| formula | case | method | remark | bond dissociation energy at 0 K [eV] |
|---|---|---|---|---|
| unimolecular gas-phase decomposition of C3F3 to CF2 + C2F | parent molecule: trifluoropropargyl radical | r2SCAN-D4//ωB97X-D3(BJ) | not checked against measurements | 4.43 |
| unimolecular gas-phase decomposition of Sn(SiH3)4 to Sn(SiH3)3 + SiH3 | - | r2SCAN-D4//ωB97X-D3(BJ) | not checked against measurements | 2.54 |
| gas-phase AlF2Cl fragmenting into AlF2 and atomic chlorine | - | ωB97M-V//ωB97X-D3(BJ) | not checked against measurements | 5.05 |
| gas-phase MoO2Br fragmenting into MoOBr and atomic oxygen | - | ωB97M-V//ωB97X-D3(BJ) | not checked against measurements | 6.04 |